half-Heusler BiLaPt; r2SCAN meta-GGA; crystallographic density D$_x$: 10.80 g cm⁻³; energy above the convex hull of competing phases: -72 meV per atom; E$_{coh}$ per atom: 5.13 eV/atom; density of states at the Fermi energy: 0.01 per eV per atom
monoclinic AlGaO$_5$Pt (C2/m); r2SCAN meta-GGA; formation energy: -1.89 eV/atom